Calculated properties

Task: estimate the PBEsol+U result for the (10-10) surface of silver chromium oxide Ag2CrO2 [P-3m1] (d_slab = 5.0 Å).
Answer: D(E) averaged from about 0.2 eV below to about 0.2 eV above E_F 0.303 states/eV per atom, spin polarization near the Fermi level 66.42 % and largest local magnetic moment (spin contribution) 2.838 Bohr magnetons

Task: estimate the r2SCAN+rVV10 result for the (001) surface of NiSeS [P213] (11.3 Å film).
Answer: D(E) averaged from about 0.2 eV below to about 0.2 eV above E_F 0.646 states/eV per atom

Task: estimate the DFT-r2SCAN result for the (10-10) surface of Hf6Si2P [P-62m] (d_slab = 6.2 Å).
Answer: D(E) averaged from about 0.2 eV below to about 0.2 eV above E_F 1.058 states/eV per atom

Q: What does DFT-PBEsol give for the (0001) surface of Au2Sn3 intermetallic [P63/mmc] (d_slab = 6.6 Å)?
A: The D(E) averaged from about 0.2 eV below to about 0.2 eV above E_F is 0.537 states/eV per atom.

Q: What does DFT-PBEsol give for the (110) surface of ordered Sr0.5Ca0.5Ga [Amm2] (d_slab = 9.1 Å)?
A: The D(E) averaged from about 0.2 eV below to about 0.2 eV above E_F is 0.668 states/eV per atom.

Q: What does DFT-HSE06 give for a thin (001)-oriented layer of palladium telluride Pd2Te (~12 Å thick, outermost Pd replaced by Pt)?
A: The D(E) averaged from about 0.2 eV below to about 0.2 eV above E_F is 0.384 states/eV per atom.

Task: estimate the DFT-PBEsol result for the lithium erbium sulfide LiErS2 [R-3m] (remark: doubtful: the run may have ended in a false, metastable or unconverged electronic or spin state).
Answer: D(E) averaged from about 0.2 eV below to about 0.2 eV above E_F 3.942 states/eV per atom, average Fermi velocity 0.268 10⁵ m/s, spin polarization near the Fermi level -98.84 % and largest local magnetic moment (spin contribution) 2.674 Bohr magnetons

Task: estimate the DFT-HSE06 result for the (10-10) surface of scandium hafnium boride Sc2HfB6 [P6/mmm] (d_slab = 14.1 Å).
Answer: D(E) averaged from about 0.2 eV below to about 0.2 eV above E_F 0.217 states/eV per atom

Q: What does DFT-r2SCAN give for Ti2Cr2CN3 [R-3m]?
A: The D(E) averaged from about 0.2 eV below to about 0.2 eV above E_F is 0.460 states/eV per atom, the spin polarization near the Fermi level is 31.91 % and the largest local magnetic moment (spin contribution) is 2.351 Bohr magnetons.

Task: estimate the DFT-PBEsol result for a (100) film of Rh2Ge (about 11 Å thick).
Answer: D(E) averaged from about 0.2 eV below to about 0.2 eV above E_F 0.886 states/eV per atom

Q: What does DFT (LDA) give for Ca4Zn2Al [R-3m]?
A: The D(E) averaged from about 0.2 eV below to about 0.2 eV above E_F is 0.748 states/eV per atom, the Voigt–Reuss–Hill shear modulus is 18.26 GPa, the aggregate Young's modulus Y (VRH) is 46.79 GPa, the elastic tensor component C11 is 62.05 GPa, the elastic tensor component C12 is 35.52 GPa and the elastic tensor component C13 is 14.76 GPa.

Q: What does DFT-r2SCAN give for the (110) surface of IrCo2Al [P4/mmm] (3.7 Å film)?
A: The D(E) averaged from about 0.2 eV below to about 0.2 eV above E_F is 0.481 states/eV per atom, the spin polarization near the Fermi level is 4.14 % and the largest local magnetic moment (spin contribution) is 1.785 Bohr magnetons.

Task: estimate the DFT-HSE06 result for epsilon1-Cu3Ge [Pmmn].
Answer: D(E) averaged from about 0.2 eV below to about 0.2 eV above E_F 0.218 states/eV per atom

Task: estimate the DFT-HSE06 result for Zr3Rh2PdAl3 intermetallic [P-62m].
Answer: D(E) averaged from about 0.2 eV below to about 0.2 eV above E_F 0.363 states/eV per atom

Task: estimate the DFT-r2SCAN result for the (100) surface of copper indium iron selenide Cu2InFeSe4 [I-42m] (d_slab = 14.1 Å).
Answer: D(E) averaged from about 0.2 eV below to about 0.2 eV above E_F 0.266 states/eV per atom, spin polarization near the Fermi level 77.65 % and largest local magnetic moment (spin contribution) 3.626 Bohr magnetons

Task: estimate the optB88-vdW result for Ir2Rh intermetallic [P-3m1].
Answer: D(E) averaged from about 0.2 eV below to about 0.2 eV above E_F 1.020 states/eV per atom and average Fermi velocity 6.160 10⁵ m/s

Q: What does DFT-PBEsol give for the (110) surface of Ti2CrIr intermetallic [Fm-3m] (d_slab = 8.6 Å)?
A: The D(E) averaged from about 0.2 eV below to about 0.2 eV above E_F is 0.989 states/eV per atom, the spin polarization near the Fermi level is -13.63 % and the largest local magnetic moment (spin contribution) is 2.752 Bohr magnetons.

Q: What does DFT-PBEsol give for the scandium silver germanide ScAgGe [P-6m2]?
A: The D(E) averaged from about 0.2 eV below to about 0.2 eV above E_F is 0.283 states/eV per atom, the Voigt–Reuss–Hill shear modulus is 53.93 GPa, the aggregate Young's modulus Y (VRH) is 136.9 GPa, the elastic tensor component C11 is 193.3 GPa, the elastic tensor component C12 is 95.58 GPa and the elastic tensor component C13 is 55.35 GPa.

Task: estimate the r2SCAN-L result for the calcium copper arsenide CaCuAs [I41md].
Answer: D(E) averaged from about 0.2 eV below to about 0.2 eV above E_F 0.264 states/eV per atom

Task: estimate the optB88-vdW result for a thin (110)-oriented layer of SrLa4Ag5 intermetallic (thickness ≈ 8 Å).
Answer: D(E) averaged from about 0.2 eV below to about 0.2 eV above E_F 1.124 states/eV per atom

Q: What does DFT-HSE06 give for the (010) surface of Ag5Cu intermetallic [Cm] (d_slab = 5.6 Å) (remark: doubtful)?
A: The D(E) averaged from about 0.2 eV below to about 0.2 eV above E_F is 0.295 states/eV per atom.

Task: estimate the HSE12s result for the (11-20) surface of ordered Sr0.5Ca0.5AuZn [P-3m1] (d_slab = 9.0 Å).
Answer: D(E) averaged from about 0.2 eV below to about 0.2 eV above E_F 0.489 states/eV per atom

Q: What does r2SCAN+SOC give for the (100) surface of magnesium ruthenium germanide MgRu2Ge2 [I4/mmm] (d_slab = 6.3 Å)?
A: The D(E) averaged from about 0.2 eV below to about 0.2 eV above E_F is 0.477 states/eV per atom.

Q: What does N12 give for a thin (110)-oriented layer of MgMnAu2 intermetallic (~9 Å thick, outermost Mg replaced by Cd)?
A: The D(E) averaged from about 0.2 eV below to about 0.2 eV above E_F is 0.571 states/eV per atom and the largest local magnetic moment (spin contribution) is 3.798 Bohr magnetons.

Task: estimate the r2SCAN+SOC result for the (110) surface of ordered Mg0.5Zn0.5Hf0.5Zr0.5 [P4mm] (d_slab = 6.5 Å).
Answer: D(E) averaged from about 0.2 eV below to about 0.2 eV above E_F 1.002 states/eV per atom

Q: What does DFT-r2SCAN give for the (100) surface of Pt7Ag5 intermetallic [P2/m] (d_slab = 11.9 Å)?
A: The D(E) averaged from about 0.2 eV below to about 0.2 eV above E_F is 0.782 states/eV per atom.

Q: What does DFT-r2SCAN give for the (10-10) surface of scandium nickel silicide Sc2Ni3Si [P63/mmc] (d_slab = 4.3 Å)?
A: The D(E) averaged from about 0.2 eV below to about 0.2 eV above E_F is 0.523 states/eV per atom.

Task: estimate the DFT (LDA) result for MgScNi intermetallic [Cmcm].
Answer: D(E) averaged from about 0.2 eV below to about 0.2 eV above E_F 0.679 states/eV per atom

Q: What does DFT (LDA) give for the (111) surface of Rh3Ni [Pm-3m] (6.4 Å film)?
A: The D(E) averaged from about 0.2 eV below to about 0.2 eV above E_F is 1.900 states/eV per atom, the spin polarization near the Fermi level is -9.16 % and the largest local magnetic moment (spin contribution) is 0.708 Bohr magnetons.

Q: What does r2SCAN+SOC give for the (101) surface of TaMoN [P4/nmm] (5.7 Å film)?
A: The D(E) averaged from about 0.2 eV below to about 0.2 eV above E_F is 0.685 states/eV per atom.

Q: What does DFT-PBEsol give for the (110) surface of Mg2LaPd intermetallic [Cmcm] (d_slab = 11.9 Å)?
A: The D(E) averaged from about 0.2 eV below to about 0.2 eV above E_F is 0.771 states/eV per atom.

Q: What does MS-B86bl give for the (100) surface of Ta2Nb4CN5 [C2/m] (16.9 Å film)?
A: The D(E) averaged from about 0.2 eV below to about 0.2 eV above E_F is 0.325 states/eV per atom.